Simulation summary

[DD-PBE0 on HSE06 geometries] tetragonal SrTiO3 (I4/mcm), Co on Ti's site, charge +1, spin 1, about C1 symmetry, nucleus: Sr with 12 O at 2.66 to 2.87 Å, 3.33 Å from the atom with the most spin, mean of 3 alike (remark: a lower, rearranged state exists; some of the distortion may be the host's own): ⁸⁷Sr QCC (eQV_zz/h) = 6.14 MHz, local spin population from Voronoi analysis = 0.002 electrons